Computed values

Within HSE12, W on the Bi site in La3BiO [#166] (1 in every 7 substituted) is found to have a near-Fermi-level density of states (DOS, window half-width ≈ 0.4 eV) of 0.652 states/eV per atom.
A neutral Hf-on-Mo antisite in HfMoSb [#139] (simulation box of 30 atoms) was studied in DFT-PBEsol, where its near-Fermi-level density of states (DOS, window half-width ≈ 0.4 eV) equals 0.443 states/eV per atom.